First-principles data

HSE06 gives an O vacancy with added 2 F near the interface of HfO2 on Si(001) (0.3 Å into the amorphous HfO2 from interface 1, the upper (001) face of Si against HfO2) (remark: one site in one model) a net spin moment (charge state 0) of 0.00 μB.